When the reaction In* + 3 F* + 3 C2H6(g) → In vacancy + In(C2H5)3(g) + 3 HF(g) at a top In atom (originally bonded to 3 O and 3 F) on fluorinated (111)-oriented slab of bixbyite In2O3 with 3.4 × 10¹⁴ fluorine atoms per cm² (1.78 nm² slab cell) is calculated with rev-vdW-DF2//r2SCAN+rVV10 (remark: r2SCAN+rVV10 missed its lab check on which materials etch), the energy of the overall reaction per atom removed is 8.26 eV. When a surface O atom (bonded to 2 Hf, and to Hf of the adsorbate; 0.7 Å below the adsorbate-free surface's top heavy atom) beside the adsorbed product of the step (O)2Hf(NEtMe)2* + H2O → (O)2Hf(NEtMe)(OH)* + HNEtMe (earlier: Hf(NEtMe)4 binds at O-H and loses NEtMe as HNEtMe, then the grafted group loses NEtMe as HNEtMe to another O-H) on hydroxylated (-111) surface of monoclinic HfO2 with 2.3 terminal and 2.3 bridging OH groups per nm² (adsorbate coverage of 0.76 per nm²) is calculated with r2SCAN on r2SCAN+rVV10 geometries (remark: the product may have lower forms), the ground-state q_Bader(O) is -1.31 e and the q_Bader(O) with the core hole (hole charge included) is -0.79 e. We ran LAK on r2SCAN geometries on an In atom (bonded to 5 O at 2.06 to 2.23 Å) in amorphous In-Ga-Zn oxide (In:Ga:Zn = 2:2:1) (defect-free, quenched sample 3) (remark: such values missed their lab check, which had only other elements; a learned potential made the glass) and found that its ¹¹⁵In nuclear quadrupole coupling constant (C_Q) is 162 MHz. We ran PBEsol ΔSCF on HSE06 geometries on a Ge atom (bonded to 1 H at 1.52 Å and 3 Si at 2.41 to 2.42 Å; 0.6 Å into the Si0.75Ge0.25 from the interface) in a stack of SiO2/relaxed Si0.75Ge0.25(001) (remark: atoms' shifts narrowly missed their lab check; one small model of the interface; the alloy is an ordered stand-in) and found that its germanium 2p binding energy minus its average over the interior of the Si0.75Ge0.25 is 0.17 eV, its initial-state component of the germanium 2p chemical shift from the mean peak position inside the Si0.75Ge0.25 is -0.12 eV and its Ge 2p final-state shift vs. the mean BE inside the Si0.75Ge0.25 layer is 0.29 eV.